acetylacetone (enol) adsorbed on fluorinated wurtzite ZnO(0001), with 5.6 bridging F per nm², coverage 0.92 × 10¹⁴ cm⁻², molecular state / RPBE-D3//r2SCAN+rVV10 (remark: not checked against measurements; the slab has an unscreened polarization field; a bond of the surface opens) / adsorption energy (negative if bound) -1.49 eV
O3(ads) on bare monoclinic-phase ZrO2(001), coverage 0.93 × 10¹⁴ cm⁻², molecular state / RPBE-D3//r2SCAN+rVV10 (remark: the surface is metastable, as it has a lower form; at best metastable, as a reacted form is lower in r2SCAN+rVV10; a bond of the surface opens) / adsorption energy (negative if bound) -0.79 eV
H2O* on CH2CHCH2-precovered Rh(111), 3.0 CH2CHCH2 nm⁻², 1.01 nm² surface supercell / optB88-vdW//rev-vdW-DF2 (remark: the same calculation in rev-vdW-DF2 missed its lab check on clean surfaces) / adsorption energy (negative if bound) -0.38 eV
Ni(dmap)2 adsorbed on Al/Ni-terminated NiAl(110) precovered with 7.3 CH3 per nm², 1.64 nm² cell, dmap: 1-dimethylamino-2-propoxide / optB88-vdW//rev-vdW-DF2 (remark: the same calculation in rev-vdW-DF2 missed its lab check on clean surfaces) / adsorption energy (negative if bound) -1.08 eV
PH3 adsorbate on the clean (10-10) surface of ruthenium, coverage 1.09 × 10¹⁴ cm⁻², molecular state / RPBE (remark: the same calculation in r2SCAN+rVV10 missed its lab check; at best metastable, as a reacted form is lower in r2SCAN+rVV10) / adsorption energy (negative if bound) -1.20 eV
AlEt3 adsorbed on bare GaN(10-10), coverage 1.01 × 10¹⁴ cm⁻², molecular state / rev-vdW-DF2//r2SCAN+rVV10 (remark: not checked against measurements; counts from the monomer, though the vapour can be largely dimers; at best metastable, as a reacted form is lower in r2SCAN+rVV10) / adsorption energy (negative if bound) -2.44 eV
O3 adsorbed on bare zinc-blende ZnS(110), coverage 0.82 per nm², intact / RPBE-D3//r2SCAN+rVV10 (remark: the same calculation in r2SCAN+rVV10 missed its lab check; at best metastable, as a reacted form is lower in r2SCAN+rVV10) / adsorption energy (negative if bound) -0.63 eV
SiH4 adsorbed on Si-terminated tetragonal MoSi2(112) precovered with 1.8 C6H6 per nm², 1.65 nm² cell / optB88-vdW//rev-vdW-DF2 (remark: the same calculation in rev-vdW-DF2 missed its lab check on clean surfaces) / adsorption energy (negative if bound) -0.39 eV
Si2H6 on Ir(111) + 2.5 Me-amd/nm² precoverage, 1.61 nm² cell, Me-amd: N,N'-dimethylacetamidinate / rev-vdW-DF2 (remark: this method missed its lab check on clean surfaces; it may split as it lands) / adsorption energy (negative if bound) -0.44 eV
AlH3(N(CH3)3) adsorbed on Al/Rh-terminated RhAl(110) precovered with 3.0 PF3 per nm², 1.01 nm² cell / r2SCAN+rVV10//rev-vdW-DF2 (remark: the same calculation in rev-vdW-DF2 missed its lab check on clean surfaces) / adsorption energy (negative if bound) -3.48 eV
WOF4 adsorbed on Si-terminated tetragonal WSi2(112) precovered with 4.8 CH3 per nm², 1.24 nm² cell / r2SCAN+rVV10//rev-vdW-DF2 (remark: the same calculation in rev-vdW-DF2 missed its lab check on clean surfaces) / adsorption energy (negative if bound) -0.40 eV
GaEt3 adsorbed on bare GaAs(110), coverage 0.74 × 10¹⁴ cm⁻², molecular state / rev-vdW-DF2//r2SCAN+rVV10 (remark: the same calculation in r2SCAN+rVV10 missed its lab check; at best metastable, as a reacted form is lower in r2SCAN+rVV10) / adsorption energy (negative if bound) -1.03 eV
Al(CH3)2Cl adsorbed on η2-CuAl(001) terminated by Al and Cu (axes b < c < a) / rev-vdW-DF2 (remark: this method missed its lab check) / adsorption energy (negative if bound) -1.61 eV / formation energy (against Al(s), CH4(g), HCl(g) and H2(g)) -1.47 eV
H2 adsorbed on aluminum-terminated Al3Ti(110) after deposition of 17.1 at./nm² of aluminum, 1.4 nm² surface supercell / RPBE//rev-vdW-DF2 (remark: the same calculation in rev-vdW-DF2 missed its lab check on clean surfaces) / adsorption energy (negative if bound) 0.01 eV / change in adsorption energy from the clean surface (positive if weaker) 0.00 eV
SiH2Cl2 adsorbed on germanium (100)-(2×1) with one SH and one H on every dimer, the SH groups lined up on the same side of the row, coverage 0.78 × 10¹⁴ cm⁻², molecular state / r2SCAN+rVV10 (remark: not checked against measurements) / adsorption energy (negative if bound) -0.38 eV
SiHCl3/iPr-dad-covered CoSi2(111) (Si-terminated, 0.7 iPr-dad/nm²), 1.49 nm² cell, iPr-dad: 1,4-diisopropyl-1,4-diazabutadiene / optB88-vdW//rev-vdW-DF2 (remark: the same calculation in rev-vdW-DF2 missed its lab check on clean surfaces) / adsorption energy (negative if bound) -0.64 eV
dicobalt hexacarbonyl tert-butylacetylene adsorbed on fluorinated rutile SnO2(110), with 4.7 terminal F and 4.7 bridging F per nm², coverage 0.78 × 10¹⁴ cm⁻², molecular state / r2SCAN+rVV10 (remark: not checked against measurements; the gap nearly closes, so it's sensitive to the cell and method; depends on the slab's thickness) / adsorption energy (negative if bound) -1.23 eV
Al(N(CH3)2)3 adsorbed on Al-terminated RuAl(100) precovered with 5.0 Cl per nm², 1.61 nm² surface supercell / RPBE//rev-vdW-DF2 (remark: the same calculation in rev-vdW-DF2 missed its lab check on clean surfaces) / adsorption energy (negative if bound) -1.11 eV
hexafluorobutadiene adsorbed on Si0.5Ge0.5(100)-(2×1), with one Cl on each dimer atom, coverage 0.82 × 10¹⁴ cm⁻², molecular state / r2SCAN+rVV10 (remark: not checked against measurements; one random arrangement of the alloy) / adsorption energy (negative if bound) -0.34 eV
adsorbed Al(CH3)3 on the Al-terminated γ-phase TiAl(110) slab with a preadsorbed F coverage of 17.5 nm⁻², 1.37 nm² surface supercell / optB88-vdW//rev-vdW-DF2 (remark: the same calculation in rev-vdW-DF2 missed its lab check on clean surfaces; the surface itself rearranges; an adsorbed state may be short-lived; the layer has a lower arrangement that the search missed; the search may have missed a lower arrangement of the layer; may include a further rebuilding of the surface) / adsorption energy (negative if bound) -1.05 eV
SiBr3CH3 adsorbed on the Si-terminated Mo5Si3(110) surface / rev-vdW-DF2 (remark: this method missed its lab check; an adsorbed state has a lower form, perhaps behind a barrier) / adsorption energy (negative if bound) -0.49 eV / formation energy (against CH4(g), SiH4(g), HBr(g) and H2(g)) -2.73 eV
SiMe3(OMe) adsorbed on Si(111), with one H on each top Si atom, coverage 0.87 × 10¹⁴ cm⁻², molecular state / RPA+rSE@PBEsol//r2SCAN+rVV10 (remark: not checked against measurements) / adsorption energy (negative if bound) -0.30 eV
O3 on the pristine TiO2-terminated (001) surface of tetragonal SrTiO3, coverage 0.83 × 10¹⁴ cm⁻², molecular state / rev-vdW-DF2//r2SCAN+rVV10 (remark: the gap nearly closes, so it's sensitive to the cell and method; the real surface's reconstruction is left out) / adsorption energy (negative if bound) -1.06 eV
SiCl4 on Si-terminated MnP-type RhSi(011) (cell axes b < a < c) pre-covered with 20.2 Rh/nm², 1.58 nm² surface supercell / optB88-vdW//rev-vdW-DF2 (remark: the same calculation in rev-vdW-DF2 missed its lab check on clean surfaces) / adsorption energy (negative if bound) -0.89 eV
RuCl2(CO)3 adsorbed on Ru/Si-terminated CsCl-type RuSi(110) precovered with 16.5 Ru per nm², 0.97 nm² surface supercell / rev-vdW-DF2 (remark: this method missed its lab check on clean surfaces; the program warned about an electronic state; an adsorbed state may be short-lived; it may split as it lands) / adsorption energy (negative if bound) -6.05 eV / change in adsorption energy from the clean surface (positive if weaker) -2.90 eV
SiHCl3 adsorbed on the clean InP(110) surface, coverage 0.68 × 10¹⁴ cm⁻², molecular state / rev-vdW-DF2//r2SCAN+rVV10 (remark: the same calculation in r2SCAN+rVV10 missed its lab check; at best metastable, as a reacted form is lower in r2SCAN+rVV10) / adsorption energy (negative if bound) -0.45 eV
SiH3Cl* on Co/Si-terminated CoSi(100) bearing 3.2 pre-adsorbed N,N′-dimethylacetamidinate (Me-amd) ligands per nm², 1.56 nm² cell, Me-amd: N,N'-dimethylacetamidinate / r2SCAN+rVV10//rev-vdW-DF2 (remark: the same calculation in rev-vdW-DF2 missed its lab check on clean surfaces; the surface itself rearranges; the layer rearranges into a higher form than its reference, and a lower one may exist; it may split as it lands; the layer has a lower arrangement that the search missed; the slab's lower magnetic state isn't used) / adsorption energy (negative if bound) -0.73 eV
atomic N adsorbed on bare anatase TiO2(001), areal density of adsorbates: 0.78 nm⁻² / ωB97M-V//r2SCAN+rVV10 (remark: not checked against measurements; the real surface's reconstruction is left out; the surface is metastable, as it has a lower form; a bond of the surface opens) / adsorption energy (negative if bound) -2.52 eV / adsorption energy (against half a free N2 molecule) 2.49 eV
Si2Cl6 adsorbed on Si-terminated IrSi(011) (axes b < a < c) precovered with 7.6 Si per nm², 1.57 nm² surface supercell / rev-vdW-DF2 (remark: this method missed its lab check on clean surfaces) / adsorption energy (negative if bound) -0.58 eV / change in adsorption energy from the clean surface (positive if weaker) -0.02 eV
N2H4 adsorbed on Mo(321) precovered with 1.2 C6H6 per nm², 1.67 nm² cell / optB88-vdW//rev-vdW-DF2 (remark: the same calculation in rev-vdW-DF2 missed its lab check on clean surfaces) / adsorption energy (negative if bound) -1.74 eV
AlH(CH3)2/Al-terminated θ-CuAl2(001) with 2.2 hfac nm⁻² preadsorbed, 1.83 nm² cell, hfac: hexafluoroacetylacetonate / rev-vdW-DF2 (remark: this method missed its lab check on clean surfaces; the layer rearranges into a lower form than its reference; the search may have missed a lower arrangement of the layer) / adsorption energy (negative if bound) -1.45 eV
SiMe2(NMe2)2 adsorbed on bare In0.5Ga0.5As(110), coverage 0.69 × 10¹⁴ cm⁻², molecular state / ωB97M-V//r2SCAN+rVV10 (remark: the same calculation in r2SCAN+rVV10 missed its lab check; the alloy is an ordered stand-in) / adsorption energy (negative if bound) -1.37 eV